HSE06-D3(BJ)//r2SCAN+rVV10 gives the reaction [C2H5O]* + Hf(NMe2)4 → NMe2* + [C2H5O]Hf(NMe2)3 (Hf(NMe2)4 = tetrakis(dimethylamido)hafnium) at a full inhibitor layer of ethanol (bound by EtOH + OH* → C2H5O* + H2O; 5.9 per nm²), less one molecule per cell, on a-HfO<sub>2</sub> (6.7 OH/nm²) (1.19 nm² cell) (remark: not checked against measurements; one patch of a glass that a learned potential made) an E(adsorbed products) − E(separated reactants) of -0.71 eV and a reaction energy to the fully separated products, referenced to the separated reactants of 0.24 eV.